Computed values

Calculations on the band of the bend of OH bonded to Si (mixed with the Si-O stretch of OH bonded to Si; motion of the slab's own bonds; 4 modes per cell) at the reacting site before the step La-O-H* + HfCl4 → La-O-HfCl3* + HCl (earlier: LaCp3 binds at O-H and loses Cp as CpH, then H2O replaces the grafted group's Cp with OH, releasing CpH (twice)) on α-cristobalite SiO₂(101) surface with 4.9 single silanol groups per nm² (slab model with a cell area of 1.6 nm²) with PBEsol (remark: not checked against measurements; other bonds also changed, which the equation doesn't show) yield an IR intensity per cell with the field normal to the surface of 58 km/mol.